Computed values

With r2SCAN+SOC, we obtain for orthorhombic HfPt3Pd4(010) surface (Immm, orthorhombic) (4.0 Å thick layer) an electron work function of 4.90 eV.
Calculations on tetragonal Au12CuIn3 (P4/mmm, tetragonal) with r2SCAN yield an a-axis lattice constant of 4.170 Å and a cell length c of 16.40 Å.